Calculated properties

[r2SCAN+rVV10] CsKSb2O4 (space group C2, no. 5) (remark: doubtful: it includes the strain energy of another functional's geometry): energy of mixing from CsSbO2 and KSbO2 in the C2/c structure = 28.82 meV/atom